First-principles data

[r2SCAN+rVV10] C₁₄H₁₄Cl₂N₂OZn (P-1, #2): hole eff. mass (29° from a) = 1.7 m_0, effective mass of holes at an angle of 2° to [11−1] = 2.0 m_0